PbGeSSe (space group Pmm2) was studied in DFT-PBE, where its formation energy from the elements equals -0.3 eV/atom.